crystal & space group & system & method & remark & result \\
\hline
bixbyite indium(III) oxide & - & Si substituting for In next to the O self-interstitial (Si$_{\mathrm{In}}$–O$_{\mathrm{i}}$), charge +1, on the In site with 6 O at 2.13 to 2.23 Å, atom: O with 1 O at 1.48 Å and 1 Si at 1.73 Å, part of the defect & DFT-r2SCAN & - & ground-state partial charge on oxygen from Bader analysis -0.83 e; Bader charge difference Δq of O (defective minus pristine crystal) 0.46 e \\
unmodified ruthenium (0001) & - & ordered monolayer of the thiol C2H6S (R-SH → RS* + ½ H2, R = ethyl) & optB88-vdW on rev-vdW-DF2 geometries & this kind of calculation missed its lab check & grafting density giving the lowest per-molecule energy (of 3.97, 4.54 and 5.29) 4.54 molecules/nm² \\
gas-phase ion-pair formation e⁻ + Ta(NtBu)(NEt2)3 → Ta(NEt2)3⁺ + NtBu⁻ + e⁻ & - & - & PBE0-D3(BJ)//ωB97X-D3(BJ) & not checked against measurements & reaction threshold energy from thermochemistry at 0 K 10.49 eV \\
surface reaction CF(a) → C(a) + F(a) on the Mo(110) facet & - & - & r2SCAN+rVV10//rev-vdW-DF2 & the same calculation in rev-vdW-DF2 missed its lab check & activation energy (E$_{a}$) relative to the adsorbed reactant state 0.71 eV \\
SiClF$_{2}$* dissociation to SiF$_{2}$* and Cl* on NiSi(010) with mixed Ni/Si termination (indexed with b < a < c) & - & - & rev-vdW-DF2 & - & d$_{TS}$(Si-Cl), breaking bond 2.81 Å; magnitude of the imaginary vibrational wavenumber at the saddle point, slab kept rigid 40 cm^-1; net QTAIM charge on the adsorbate in the transition state -0.50 e; ZPE correction to E$_{a}$,fwd -0.03 eV \\
dissociative electron attachment to gas-phase C$_{2}$H$_{3}$Cl forming CH$_{2}$⁻ and CHCl & - & parent molecule: chloroethylene & CCSD(T)//ωB97X-D3(BJ) & not checked against measurements; a ground state's spin is unsure; spin-contaminated & reaction threshold energy from thermochemistry at 0 K 6.40 eV \\
ionization of [Ni(NH$_{2}$OH)(H$_{2}$O)$_{5}$]²⁺ in water to H⁺ and the conjugate base [Ni(NH$_{2}$O)(H$_{2}$O)$_{5}$]⁺ & - & ligand, in any protonation state: hydroxylamine & r2SCAN-D4/SMD//B3LYP-D4 with no outer waters and a literature proton hydration energy & the same calculation in ωB97M-V/SMD missed its lab check; the method's mean absolute error on like measurements is 4.0 log units & −log₁₀ K$_{a}$ (T = 25 °C) 9.2 \\
La6 Pd13 Zn4 & Im$\bar{3}$m, #229 & after r2SCAN structural relaxation & LAK & - & ρ₀λ product (constant mean free path approximation) 26.1 ×10⁻¹⁶ Ω m² \\
amorphous In-Zn oxide (In:Zn = 1:1) & - & O atom (bonded to 2 In and 2 Zn at 2.03 to 2.21 Å), defect-free, quenched sample 1 & r2SCAN with semicore states & such values missed their lab check; a learned potential made the glass & electric quadrupole coupling constant C_Q of the O-17 nucleus 2.25 MHz \\
free-standing (110) slab of polar orthorhombic (Pca21) Hf$_{0.5}$Zr$_{0.5}$O$_{2}$ with 8 cation layers & - & c as the polar axis, Hf and Zr alternating plane by plane, 2 O removed from each face of the 37 Å² slab cell with 2 F added for each one & r2SCAN on r2SCAN+rVV10 geometries & not checked against measurements & E$_{surf}$ (mean of both faces, relative to the crystal and free HF and H2O at 0 K) -0.55 J/m2; energy with respect to the bulk monoclinic (P21/c) phase and isolated HF and H$_{2}$O molecules at 0 K -102.6 meV per cation; parent-crystal ΔE vs. bulk monoclinic (P21/c) 55.3 meV per cation; reaction energy relative to the bare film per O replaced by 2 F, consuming HF and releasing H$_{2}$O (negative if favorable) -2.610 eV; absolute electrostatic potential energy difference between the vacuum regions on either side of the slab 0.00 eV \\
gaseous SnCl3(OEt) & - & name: trichloro(ethoxo)tin & binary-encounter-Bethe (BEB) theory on Hartree-Fock orbitals with an ωB97M-V threshold & not checked against measurements & peak total electron-impact ionisation cross-section 18.6 Å²; electron energy at the ionization cross section maximum 75 eV \\
gas-phase reaction AlH3 + HF → AlH2F + H2 & - & - & PBE0-D3(BJ) & - & enthalpy of reaction at 298 K -166.0 kJ/mol; entropy of reaction, ΔS$_{rxn}$ (T = 298 K, P = 1 bar) -10 J/(mol K) \\